{"formula": "BiPuO4", "sg": "I41/amd, no. 141", "xc": "r2SCAN+U", "O quadrupolar coupling constant CQ (absolute value) [MHz]": 0.920, "maximum oxygen nuclear quadrupole resonance (NQR) frequency [MHz]": 0.263}
{"formula": "Cs6Au3ICl2", "sg": "C2/m, no. 12", "xc": "r2SCAN+rVV10", "Cl quadrupolar coupling constant CQ (absolute value) [MHz]": 0.531, "maximum chlorine nuclear quadrupole resonance (NQR) frequency [MHz]": 0.276}
{"formula": "SrNi2Sn2O7", "sg": "I4/mmm, no. 139", "xc": "r2SCAN+U", "Ni quadrupolar coupling constant CQ (absolute value) [MHz]": 8.46, "maximum nickel nuclear quadrupole resonance (NQR) frequency [MHz]": 4.23, "Vzz at the Sn nucleus [×10²¹ V/m²]": -4.84, "EFG asymmetry parameter η at the Sn site": 0.01}
{"formula": "ScCo2Ga3", "sg": "P6/mmm", "xc": "DFT-r2SCAN", "Co quadrupolar coupling constant CQ (absolute value) [MHz]": 45.3, "maximum cobalt nuclear quadrupole resonance (NQR) frequency [MHz]": 9.70, "Vzz at the Ga nucleus [×10²¹ V/m²]": -10.5, "EFG asymmetry parameter η at the Ga site": 0.67, "Ga quadrupolar coupling constant CQ (absolute value) [MHz]": 43.3, "maximum gallium nuclear quadrupole resonance (NQR) frequency [MHz]": 23.2}
{"formula": "CaRuAl11", "sg": "C2/m, no. 12", "xc": "DFT-r2SCAN", "Ru quadrupolar coupling constant CQ (absolute value) [MHz]": 10.1, "maximum ruthenium nuclear quadrupole resonance (NQR) frequency [MHz]": 2.73}
{"formula": "Li5NCl2", "sg": "R-3m, no. 166", "xc": "DFT-r2SCAN", "Cl quadrupolar coupling constant CQ (absolute value) [MHz]": 0.851, "maximum chlorine nuclear quadrupole resonance (NQR) frequency [MHz]": 0.425}
{"formula": "ZnHf3N2", "sg": "P63/mmc, no. 194", "xc": "DFT-r2SCAN", "N quadrupolar coupling constant CQ (absolute value) [MHz]": 0.121, "maximum nitrogen nuclear quadrupole resonance (NQR) frequency [MHz]": 0.090}
{"formula": "La2Bi2OS4F", "sg": "P-4m2", "xc": "DFT-r2SCAN", "Bi quadrupolar coupling constant CQ (absolute value) [MHz]": 243, "maximum bismuth nuclear quadrupole resonance (NQR) frequency [MHz]": 40.5, "Vzz at the O nucleus [×10²¹ V/m²]": 0.13, "EFG asymmetry parameter η at the O site": 0.00, "O quadrupolar coupling constant CQ (absolute value) [MHz]": 0.081, "maximum oxygen nuclear quadrupole resonance (NQR) frequency [MHz]": 0.024}
{"formula": "YSAG (yttrium scandium aluminium garnet)", "xc": "DFT-r2SCAN", "O quadrupolar coupling constant CQ (absolute value) [MHz]": 1.43, "maximum oxygen nuclear quadrupole resonance (NQR) frequency [MHz]": 0.402}
{"formula": "LiInThCl6", "sg": "P-31c", "xc": "r2SCAN+rVV10", "In quadrupolar coupling constant CQ (absolute value) [MHz]": 9.30, "maximum indium nuclear quadrupole resonance (NQR) frequency [MHz]": 1.55, "Vzz at the Th nucleus [×10²¹ V/m²]": 3.89, "EFG asymmetry parameter η at the Th site": 0.00, "Th quadrupolar coupling constant CQ (absolute value) [MHz]": 293, "maximum thorium nuclear quadrupole resonance (NQR) frequency [MHz]": 87.8}
{"formula": "BaSrZnN2", "sg": "I4mm, no. 107", "xc": "DFT-r2SCAN", "Sr quadrupolar coupling constant CQ (absolute value) [MHz]": 46.2, "maximum strontium nuclear quadrupole resonance (NQR) frequency [MHz]": 7.71, "Vzz at the Zn nucleus [×10²¹ V/m²]": -20.6, "EFG asymmetry parameter η at the Zn site": 0.00, "Zn quadrupolar coupling constant CQ (absolute value) [MHz]": 60.7, "maximum zinc nuclear quadrupole resonance (NQR) frequency [MHz]": 18.2}
{"formula": "Pd7ZnAs2", "sg": "I4/mmm", "xc": "DFT-r2SCAN", "As quadrupolar coupling constant CQ (absolute value) [MHz]": 18.2, "maximum arsenic nuclear quadrupole resonance (NQR) frequency [MHz]": 9.08}